formula & symmetry & theory & result \\
\hline
C$_{26}$H$_{26}$Br$_2$CuN$_6$O$_2$S$_2$ & P$\bar{1}$ & r2SCAN+rVV10 & average QTAIM charge of Br -0.72 e \\
K2MnF5·H2O & P21/m & r2SCAN+U & average QTAIM charge of K 0.90 e; average QTAIM charge of Mn 2.03 e; average QTAIM charge of O -1.26 e; average QTAIM charge of H 0.63 e; average QTAIM charge of F -0.77 e \\
Zn$_2$MoTi$_3$ & P4/mmm & r2SCAN & average QTAIM charge of Ti 1.11 e; average QTAIM charge of Mo -1.25 e; average QTAIM charge of Zn -1.04 e \\
Al1 Co1 F5 & C2/m & r2SCAN+U & average QTAIM charge of Co 1.60 e; average QTAIM charge of Al 2.65 e; average QTAIM charge of F -0.85 e \\
MgK$_4$Br$_6$ & R$\bar{3}$c & r2SCAN+rVV10 & average QTAIM charge of K 0.85 e; average QTAIM charge of Mg 1.71 e; average QTAIM charge of Br -0.85 e \\
GaCoSc$_4$ & C2/c & r2SCAN & average QTAIM charge of Sc 1.22 e; average QTAIM charge of Co -2.44 e; average QTAIM charge of Ga -2.42 e \\
Hf2TiIn & I4/mmm & r2SCAN & average QTAIM charge of Hf 0.33 e; average QTAIM charge of Ti 0.66 e; average QTAIM charge of In -1.31 e \\
RbFrAt$_2$O$_6$ & Pm & r2SCAN & average QTAIM charge of Fr 0.87 e; average QTAIM charge of Rb 0.88 e; average QTAIM charge of At 2.67 e; average QTAIM charge of O -1.18 e \\
V$_4$AgSe$_8$ & C2/m & r2SCAN & average QTAIM charge of Ag 0.43 e; average QTAIM charge of V 1.40 e; average QTAIM charge of Se -0.75 e \\
Y$_6$GeTe$_5$ & C2/m & r2SCAN+rVV10 & average QTAIM charge of Y 1.66 e; average QTAIM charge of Ge -2.36 e; average QTAIM charge of Te -1.52 e \\
In$_2$PdMg$_3$La$_3$ & P$\bar{6}$2m & r2SCAN & average QTAIM charge of La 1.26 e; average QTAIM charge of Mg 1.20 e; average QTAIM charge of Pd -3.02 e; average QTAIM charge of In -2.18 e \\
Co$_3$W & P$\bar{6}$m2 & r2SCAN & average QTAIM charge of W 0.17 e; average QTAIM charge of Co -0.06 e \\
CoFeGdSi$_2$ & I$\bar{4}$m2 & r2SCAN & average QTAIM charge of Gd 1.59 e; average QTAIM charge of Fe -0.44 e; average QTAIM charge of Co -0.61 e; average QTAIM charge of Si -0.27 e \\
Ce3 Cs3 Mn1 S8 & R-3m & r2SCAN+rVV10 & average QTAIM charge of Cs 0.81 e; average QTAIM charge of Ce 1.96 e; average QTAIM charge of Mn 1.30 e; average QTAIM charge of S -1.20 e \\
TiPd6Au2 & Fmmm & r2SCAN & average QTAIM charge of Ti 1.65 e; average QTAIM charge of Pd -0.16 e; average QTAIM charge of Au -0.35 e \\
RuCrCuO$_6$ & Cc & r2SCAN+U & average QTAIM charge of Cu 1.33 e; average QTAIM charge of Cr 2.07 e; average QTAIM charge of Ru 2.19 e; average QTAIM charge of O -0.93 e \\
ZrAg$_2$F$_8$ & P$\bar{3}$m1 & r2SCAN & average QTAIM charge of Ag 1.32 e; average QTAIM charge of Zr 2.89 e; average QTAIM charge of F -0.69 e \\
Ca$_3$Sr$_5$Ba$_4$ & P$\bar{1}$ & r2SCAN & average QTAIM charge of Ba 0.37 e; average QTAIM charge of Sr 0.36 e; average QTAIM charge of Ca -1.03 e \\
Ta$_3$TeI$_4$Cl$_3$ & P3m1 & r2SCAN+rVV10 & average QTAIM charge of Ta 1.43 e; average QTAIM charge of Te -0.46 e; average QTAIM charge of I -0.49 e; average QTAIM charge of Cl -0.63 e \\
Cr9Ru4 & R-3m & r2SCAN & average QTAIM charge of Cr 0.30 e; average QTAIM charge of Ru -0.67 e \\
Bi$_4$Rh$_2$Ba$_3$ & C2/m & r2SCAN+rVV10 & average QTAIM charge of Ba 1.22 e; average QTAIM charge of Rh -0.66 e; average QTAIM charge of Bi -0.58 e \\
Al$_6$ZnTi & P4/mmm & r2SCAN & average QTAIM charge of Ti 0.89 e; average QTAIM charge of Zn -0.41 e; average QTAIM charge of Al -0.08 e \\
V$_5$GeB$_2$ & I4/mcm & r2SCAN & average QTAIM charge of V 0.89 e; average QTAIM charge of Ge -1.59 e; average QTAIM charge of B -1.43 e \\
Pt$_2$Eu$_3$ & R$\bar{3}$ & r2SCAN & average QTAIM charge of Eu 1.16 e; average QTAIM charge of Pt -1.74 e \\
Ga$_3$Co$_2$Y$_3$ & Cmcm & r2SCAN & average QTAIM charge of Y 1.56 e; average QTAIM charge of Co -0.81 e; average QTAIM charge of Ga -1.02 e \\
ordered In$_{0.7}$Ga$_{0.3}$ & P$\bar{1}$ & r2SCAN & average QTAIM charge of In 0.10 e; average QTAIM charge of Ga -0.23 e \\
dysprosium iodate & P2$_1$/c & r2SCAN & average QTAIM charge of Dy 2.32 e; average QTAIM charge of I 2.73 e; average QTAIM charge of O -1.17 e \\
LaCoN & P42/mmc & r2SCAN & average QTAIM charge of La 1.61 e; average QTAIM charge of Co -0.02 e; average QTAIM charge of N -1.59 e \\
MoCu$_2$KCl$_8$ & P$\bar{1}$ & r2SCAN+U+rVV10 & average QTAIM charge of K 0.88 e; average QTAIM charge of Cu 0.86 e; average QTAIM charge of Mo 1.98 e; average QTAIM charge of Cl -0.57 e \\
Rh$_2$Ba$_6$Se & Pnnm & r2SCAN & average QTAIM charge of Ba 0.88 e; average QTAIM charge of Rh -1.91 e; average QTAIM charge of Se -1.48 e \\
RhCaF$_5$ & C2/c & r2SCAN & average QTAIM charge of Ca 1.71 e; average QTAIM charge of Rh 1.72 e; average QTAIM charge of F -0.69 e \\
Co$_7$Hf$_2$ & Fmmm & r2SCAN & average QTAIM charge of Hf 1.59 e; average QTAIM charge of Co -0.45 e \\